compound & symmetry & case & method & remark & result \\
\hline
gas-phase reaction CoCl2(tmeda) + SiH4 → CoHCl(tmeda) + SiH3Cl & - & tmeda: tetramethylethylenediamine & ωB97M-V//PBE0-D3(BJ) & not checked against measurements & reaction enthalpy ΔH$_{r}$ at T = 298 K 93.0 kJ/mol; G(products) − G(reactants) at 298 K and 1 bar 85 kJ/mol; G(products) − G(reactants) at 500 K and 1 bar 79 kJ/mol; G(products) − G(reactants) at 700 K and 1 bar 73 kJ/mol \\
vacuum-separated ZrO$_{2}$ (110) slab containing 6 cation planes and constructed from the tetragonal structure (space group P42/nmc) & - & planes indexed using lattice constants 3.6, 3.6, 5.2 Å, surface oxygen replaced by NH, 1 on each face of the 26 Å² cell & one-shot HSE06 on r²SCAN+rVV10 orbitals and geometries & not checked against measurements; it may have no barrier to the lower form; sensitive to the arrangement of H; only metastable & ionisation energy change ΔIE from the bare film (bulk band-edge reference, two-face average) -0.97 eV \\
4H-SiC & P63mc & interstitial Ca, in the lowest form on its migration path & r2SCAN & a rival form or path lies close; not checked against measurements & charge-state +2 relaxation volume, Fermi level pinned to the valence band edge 19.9 Å3; relaxation volume ΔV$_{rel}$ of the +2 charge state, Fermi energy at the conduction band edge 20.7 Å3 \\
CaF2 & Fm-3m & Y on Ca's site & HSE06 & - & minimum Y–F interatomic distance in charge state 0 2.30 Å; magnitude of the Y displacement from its lattice site for defect charge 0 0.14 Å \\
clean (110) surface of tungsten & - & WCl5 adsorbed on a full inhibitor layer of aniline (bound by aniline → C6H6N* + ½ H2; 2.0 per nm²), 1.48 nm² of surface per supercell & r²SCAN+rVV10 & the inhibitors move aside, over an unknown barrier & closest Cl···W contact, Cl of the molecule to W of the surface 2.48 Å; min. d(W···W) between adsorbate and surface 2.64 Å; height of the precursor's W relative to the undisturbed layer's topmost non-H atom -0.2 Å; net Bader charge of the adsorbed molecule -1.82 e \\
amorphous In-Ga-Zn-O (In:Ga:Zn = 1:3:2) & - & H atom (of a hydroxyl; nearest O at 0.980 and 2.00 Å; its O has Ga at 1.92 Å (which has 5 O), In at 2.18 Å (5 O)) at interstitial H (charge +1; as a hydroxyl; nearest metals Ga at 2.5 Å, In at 2.6 Å, Zn at 2.7 Å, Ga at 2.9 Å and Ga at 3.3 Å) & HSE06 on r²SCAN geometries & such values missed their lab check, which had only other elements; a learned potential made the glass & ²H quadrupolar coupling constant (C_Q) 0.250 MHz; EFG asymmetry parameter η 0.08 \\
gaseous GeCl4(OMe2) & - & - & PBE0-D3(BJ) & - & R(Ge-Cl), central atom-ligand 2.115 Å; R(Ge-O), central atom-ligand 3.304 Å; IAO atomic charge at the Ge center 1.03 e; central-atom Ge charge from Bader charge analysis 2.00 e \\
a-SiO$_{2}$ in the dried state (surface concentration of free OH: 1.4/nm²) with Si sites that are strained and exposed & - & reaction SiHCl3 → SiHCl2* + Cl* (opening one of the surface's Si-O bonds), 1.45 nm² of surface per supercell & ωB97M-V//r²SCAN+rVV10 & not checked against measurements; one patch of a glass that a learned potential made; the slab has a lower form & energy change from isolated reactants to adsorbed products, surface annealed -1.47 eV \\
Si(100)(2×1)-Cl, one Cl atop each dimer atom & - & etch step (*Ge)SiCl3 + Cl(g) → *Ge• + SiCl4(g) (Cl• breaking the last Si-Ge back bond, from the Si side; once the site has reacted with 2 Cl2; Ge in place of three of the site's Si neighbours), periodic surface cell, 1.18 nm² in area & RPBE//r²SCAN+rVV10 & r2SCAN+rVV10 missed its lab check on barriers; a lower path may exist; includes the strain of a crowded layer; semilocal DFT tends to lower or remove radicals' barriers & activation barrier relative to the adsorbed state 0.44 eV \\
Si-terminated C54 TiSi2(111) with a flat, clean surface & - & cut with its top layer 0.28 Å above the next (Si) layer, primitive surface cell, with a the shortest axis and c the longest & PBEsol + Boltzmann transport & the same calculation in r2SCAN missed its lab check on pure metals & degree of diffuse electron scattering, 1 - p (0 when purely specular) 0.530; thickness-normalized surface resistivity contribution, Δρ·t per surface, thick film, current-direction average 12.92 μΩ cm nm; thickness-normalized surface resistivity contribution, Δρ·t per surface, thick film, [1$\bar{1}$0] current direction 12.48 μΩ cm nm; added resistivity times thickness per surface of a thick film (current perpendicular to [1-10]) 13.37 μΩ cm nm; fraction of drift momentum lost in electron scattering, 1 - p, before relaxation (0 if specular) 0.524; (ρ − ρ$_{bulk}$)·d per surface of a thick film in the fully diffuse limit 24.38 μΩ cm nm \\
Ta & Im-3m & step along [1-11] on the (110) surface, unreconstructed, one layer high, from the vicinal (5 4 -1) surface with terraces 12.1 Å wide & PBEsol & - & step relaxation energy per period (unrelaxed minus relaxed) 136 meV; additional missing neighbours per period along the step compared with the terraces (within 3.41 Å) 2; period along the step edge 2.84 Å; height of the surface step 2.32 Å \\
reaction PH$_{2}$(CF$_{3}$)(g) + e⁻ → PH$_{2}$⁻(g) + CF$_{3}$⁺(g) + e⁻ & - & - & B2GP-PLYP-D3(BJ)//ωB97X-D3(BJ) & not checked against measurements & thermochemical threshold at 0 K 10.93 eV \\
amorphous In-Ga-Zn oxide (In:Ga:Zn = 5:1:3) & - & In atom (bonded to 6 O; 3.65 Å from the defect) at interstitial H (charge +1; as a hydroxyl; nearest metals Zn at 2.4 Å, In at 2.7 Å, Ga at 2.8 Å, In at 2.8 Å and Zn at 3.0 Å) & LAK on r²SCAN geometries & such values missed their lab check, which had only other elements; a learned potential made the glass & C_Q(¹¹⁵In) -166 MHz \\
Al(CH3)Cp adsorbed on Al/Co-terminated CoAl(110) & - & - & RPBE//rev-vdW-DF2 & the same calculation in rev-vdW-DF2 missed its lab check & ΔE$_{f}$ (vs. Al(s), CH$_{4}$(g), H$_{2}$(g)) 5.77 eV \\
TaN & Fm$\bar{3}$m & random vacancies on the Ta sublattice, 6% of Ta sites, equivalent to 2.9 per 100 total lattice sites & PBEsol & the perfect host distorts too & typical Ta–Ta NN distance 2.85 Å; typical shortest Ta–N distance for each Ta atom 2.14 Å; typical N–N NN distance 2.89 Å \\
free-standing brookite TiO$_{2}$(001) slab with 4 cation layers & - & indices in the a, b, c = 9.2, 5.4, 5.1 Å setting, adsorbate-free & HSE06 on r²SCAN+rVV10 geometries & not checked against measurements; the k-mesh can miss a band edge & average ionization potential of the two surfaces 7.97 eV; EA (average of both surfaces) 4.19 eV; computed energy band gap (counting any surface states) 3.78 eV \\
hydrolytic Si–O cleavage facilitated by aqueous F⁻ in a Si(OSiH$_{3}$)$_{2}$F-OSiH$_{3}$ cluster representing SiO$_{2}$ & - & 1 M etchant, 3 more waters treated explicitly, associative channel & r²SCAN-D4/SMD//B3LYP-D4 & this method missed its lab check; the change with temperature is unreliable & log10(k$_{Eyring}$/s⁻¹) per bond at 80 °C with 1 mol/L etchant 4.6 \\
amorphous In-Ga-Zn-O (In:Ga:Zn = 2:1:3) & - & Ga atom (neighbours O at 1.82, 1.85 and 1.87 Å; H at 1.59 Å; nearest metal Zn at 3.03 Å; 1.59 Å from the defect) at an O vacancy holding one H (charge -1; as H on metal; the missing O was bonded to 1 In, 1 Ga and 2 Zn; nearest metals In at 1.9 Å, Ga at 1.9 Å, Zn at 2.4 Å, Zn at 2.4 Å and Zn at 3.4 Å) & LAK ΔSCF on r²SCAN geometries & not checked against measurements; a learned potential made the glass; it may ionize in a larger cell; metals trap two of the electrons, and in HSE06 such forms are almost never as stable as charge +1; without the cell's charged background, about 0.2 eV higher per unit of positive charge & Ga 2p XPS binding energy shift vs. the mean over Ga atoms in the defect-free film 0.13 eV \\
gas-phase reaction cyclo[C(CH2CH3)(SiCl3)CHCHCHCH] → cyclo[C(CHCH3)CHCHCHCH] + SiHCl3 & - & - & r²SCAN-D4//PBE0-D3(BJ) & not checked against measurements & reaction enthalpy Δ$_{r}$H at T = 298 K 111.9 kJ/mol \\
gaseous Y(tBu)Cl2 & - & name: (tert-butyl)dichloroyttrium & binary-encounter-Bethe (BEB) theory on Hartree-Fock orbitals with an ωB97M-V threshold & not checked against measurements; Hartree-Fock's electronic state may differ from DFT's & maximum total electron ionization cross section σ$_{max}$ 21.0 Å²; electron energy E$_{max}$ at peak ionization cross section 72 eV \\
wurtzite Al$_{0.67}$Sc$_{0.33}$N alloyed with Gd at 8.33% of the cation sites & - & fully relaxed Al$_{28}$Sc$_{16}$Gd$_{4}$N$_{48}$ supercell, one special quasi-random structure & LDA & the same calculation in r2SCAN+rVV10 missed its lab check & basal-plane high-frequency permittivity ε$_{∞}$,11, 3 ∥ c 5.73; ion-clamped dielectric constant parallel to c 5.96 \\
the gas-phase ligand exchange TiI4 + TiCl4 → TiClI3 + TiCl3I & - & - & ωB97M-V//ωB97X-D3(BJ) & - & Eckart tunnelling correction κ for the highest-energy TS at 100 °C 1; Eckart tunnelling correction κ for the highest-energy TS at 200 °C 1; Eckart tunnelling correction κ for the highest-energy TS at 300 °C 1; Eckart tunnelling correction κ for the highest-energy TS at 400 °C 1 \\
Cu2O(100) with 5.6 bridging OH per nm² (a model of copper's native oxide) & - & reaction O-H* + MoCl5 → O-MoCl4* + HCl at a full inhibitor layer of (dimethylamino)trimethylsilane (bound by SiMe3(NMe2) + H* → SiC3H9* + C2H7N; 2.8 per nm²), less one molecule per cell,, 1.43 nm² cell & r²SCAN+rVV10 & - & partial charge of the reacting O atom at the transition state from Bader analysis -1.08 e; partial charge of the reacting H atom at the transition state from Bader analysis 0.40 e; partial charge of the reacting Mo atom at the transition state from Bader analysis 1.97 e; partial charge of the reacting Cl atom at the transition state from Bader analysis -0.37 e \\
amorphous In-Ga-Zn-O (In:Ga:Zn = 5:1:6) & - & In atom (bonded to 6 O at 2.10 to 2.53 Å), melt-quench model no. 3, without defects & LAK on r²SCAN geometries & such values missed their lab check, which had only other elements; a learned potential made the glass & C_Q(¹¹⁵In) 301 MHz \\